DFT results

When Au self-diffusion along the Σ7 (321)[-111] symmetric tilt grain boundary in fcc Au is calculated with RPBE (remark: the same calculation in r2SCAN missed its lab check), the Evf of Au is 0.24 eV and the E_f(Au_i) is 0.55 eV.